Calculated properties

Q: What does DFT (PBEsol) give for Hf3TiBi2P2 [P3m1]?
A: The density of states N(E) averaged over approximately E_F ± 0.4 eV is 0.358 states/eV per atom.

Q: What does rVV10 give for gamma-PdCl2 [P21/c]?
A: The theoretical band-gap energy is 0.46 eV.

Q: What does r2SCAN meta-GGA give for Mg6Pt5Ag [P2/m]?
A: The V/N is 15.8 Å³ per atom.

Q: What does HSE06 hybrid DFT give for the (001) surface of UPb2TeO8 [P21/c] (4.0 Å film)?
A: The VBM depth below vacuum is 6.77 eV.